Computed values

Task: estimate the DFT (PBEsol) result for the band of the O-H stretch of hydrogen-bonded OH bonded to Si (2 modes per cell) at the reacting site before the step Hf-O-H* + TiCl4 → Hf-O-TiCl3* + HCl (earlier: HfCl4 binds at O-H and loses Cl as HCl, then H2O replaces the grafted group's Cl with OH, releasing HCl (three times)) on α-cristobalite SiO2(101) surface with 4.9 single silanol groups per nm² (1.6 nm² supercell) (remark: not checked against measurements).
Answer: infrared intensity I_⊥ (per cell, field perpendicular to the surface plane) 540 km/mol